Formula & Symmetry & System & Theory & Density of states within about 0.4 eV of the Fermi level [states/eV per atom] \\
\hline
IrMg$_{2}$Zn$_{2}$ & C2/c & Zn-site Au, 1 of 12 replaced & LDA (VWN) & 0.342 \\
BBaIr$_{2}$P & I4mm & B-site Al, 1 of 5 replaced & TM & 0.285 \\